Calculated properties

additional tin atom in the amorphous Cu50Ta50 matrix, relaxed from the largest voids, site-averaged; PBEsol on r²SCAN geometries (remark: the same calculation in r2SCAN missed its lab check; a learned potential made the glass; other atoms move most in some hops; single hops understate the barrier to diffusion); barrier of the easiest single hop 1.16 eV
additional ruthenium atom in the amorphous ZrB2 matrix, relaxed from the largest voids, site-averaged; r²SCAN (remark: this method missed its lab check; a learned potential made the glass; some hops end in hardly any well; single hops understate the barrier to diffusion); barrier of the easiest single hop 1.87 eV; solution energy at the easiest hop's saddle (against bulk Ru) 1.60 eV
additional magnesium atom in the amorphous TiSi matrix, relaxed from the largest voids, site-averaged; r²SCAN (remark: this method missed its lab check; a learned potential made the glass; single hops understate the barrier to diffusion); barrier of the easiest single hop 1.16 eV; solution energy at the easiest hop's saddle (against bulk Mg) 2.25 eV
additional magnesium atom in the amorphous Cu50Ta50 matrix, relaxed from the largest voids, site-averaged; PBEsol on r²SCAN geometries (remark: the same calculation in r2SCAN missed its lab check; a learned potential made the glass; single hops understate the barrier to diffusion); barrier of the easiest single hop 1.39 eV